* (100)-oriented Ge4Mo3Zr2 surface (P2_1/c, #14), 12.8 Å film: vdW-DF2 (remark: doubtful: it includes the strain energy of another functional's geometry) surface energy 1.1 J/m2
* Ag8MgSn2 (P-1, #2), neutral C at an interstitial site (C_i), 33-atom cell, from the pure elements: HSE06 hybrid DFT (remark: doubtful: it includes the strain energy of another functional's geometry) defect formation energy 4.0 eV
* Ge3Ru2 (P-4c2, #116), Ru-site Ag (Ag_Ru) (site 1 of 3), 1 in 16: r2SCAN meta-GGA lattice constant a 5.777 Å, lattice constant c 9.264 Å, mean distance from the doped site to its 6 nearest neighbours 2.590 Å, change in volume per atom 1.298 %
* Ca2GeP2 (Cmc2_1, #36), neutral native P interstitial (P_i), 30-atom cell, from the pure elements: N12 (remark: doubtful: it includes the strain energy of another functional's geometry) defect formation energy 0.8 eV
* CsGaH4 (Pnma, #62), Ga-site Sn (Sn_Ga), 12.5% Sn: DFT (PBEsol) theoretical widest gap near the Fermi level 2.376 eV, theoretical gap between filled and empty levels 0.598 eV
* PbSe2 (lead diselenide) (I4/mcm, #140), Pb-site Sb (Sb_Pb), 1 in 8: r2SCAN meta-GGA lattice constant a 6.502 Å, lattice constant c 7.669 Å, mean distance from the doped site to its 8 nearest neighbours 3.098 Å, change in volume per atom -0.979 %
* (100)-oriented Ag3Au2Zn6 surface (C2/m, #12), 12.5 Å film: DFT-LDA (remark: doubtful: it includes the strain energy of another functional's geometry) surface energy 1.0 J/m2
* Ba2O8SrV2 (R-3m, #166), neutral native O interstitial (O_i), 26-atom cell: PBEsol+U theoretical widest gap near the Fermi level 2.417 eV, theoretical gap between filled and empty levels 0.496 eV
* trigonal barium disilicide, neutral Au at an interstitial site (Au_i), 27-atom cell: r2SCAN meta-GGA density of states within about 0.4 eV of the Fermi level 0.266 states/eV per atom
* Nb2VWC3 (R3m), (11-20) surface, 4.6 Å film: optB88-vdW (remark: doubtful: it includes the strain energy of another functional's geometry) surface energy 3.1 J/m2
* (100)-oriented AuSn surface (Pnma, #62), 13.0 Å film: HSE06 hybrid DFT (remark: doubtful: it includes the strain energy of another functional's geometry) surface energy 0.6 J/m2
* Au2Co3Ta2 (R-3m, #166): r2SCAN meta-GGA (remark: doubtful: a missing or small moment may come from starting with too little spin, or none) density of states within about 0.4 eV of the Fermi level 0.727 states/eV per atom
* GeMo4Si2V (C2/c, #15), Ge-site Al (Al_Ge), 1 in 4: r2SCAN meta-GGA substitution energy -0.4 eV
* BeCd2SeTe2 (I-4m2), (100) surface, 8.5 Å film: DFT (PBEsol) ionization energy 5.2 eV
* MoNb2Ta2W7 (P3m1, #156): r2SCAN meta-GGA density of states within about 0.4 eV of the Fermi level 0.461 states/eV per atom
* ScZr8 (P6/mmm, #191): DFT (PBEsol) lowest optical phonon at the zone centre (negative if imaginary) 87.30 cm⁻¹